α-quartz SiO2 (P3221), B on Si's site next to interstitial Na, charge +1, C1 symmetry, local vibrational mode: the highest of 4 / r²SCAN (remark: its lab check passed, but had no case like this) / vibrational frequency in the harmonic approximation 1398 1/cm / harmonic LVM frequency for ¹⁰B instead of ¹¹B at the defect B site 1440 1/cm
diamond cubic elemental silicon (Fd-3m, no. 227), C_i–O_i center, charge +1, Cs symmetry, local vibrational mode: the highest of 4 / PBEsol at r2SCAN's lattice / harmonic wavenumber for a supercell of 64 lattice sites with single-k-point sampling 1058 1/cm